## I4/m Nb$_{5}$Te$_{4}$(100) deposited on P6$_{3}$/mmc WSe$_{2}$(0001)
r²SCAN+rVV10 with HSE06 band edges results
remark: this method failed a lab check: a barrier's change between two metals on one substrate
barrier height Φ$_{Bn}$: 0.459 eV
barrier height Φ$_{Bp}$: 0.957 eV